DFT results

At the PBE level, type-B CoSi₂ on silicon with nickel first at the interface and a substrate doping of 1.5 × 10²⁰ cm⁻³ shows an electron barrier height of 0.509 eV, an interfacial work of separation of 2.36 J/m^2, a depth of the Fermi level in the slab's own bands of 0.00 eV, a base-10 logarithm of the contact resistivity to n-type material of -8.22 Ω cm² and a log10 of the p-type specific contact resistivity of -8.84 Ω cm². At the r2SCAN level, Y3Si5 on Si, doped to 3 × 10²⁰ cm⁻³ shows an electron barrier height of 0.0840 eV, a depth of the Fermi level in the slab's own bands of 0.00 eV and a base-10 logarithm of the contact resistivity to n-type material of -9.34 Ω cm². According to PBEsol, the BO₂-terminated Au/BaZrO₃ interface at −1% strain with an interlayer of Pt and with Ca in the interfacial region of the oxide has an electron barrier height of 1.61 eV. At the LDA level, the Zn contact on Si(110) with 3 monolayers of ZnS in between shows an electron barrier height of 0.715 eV and an interfacial work of separation of 1.57 J/m^2.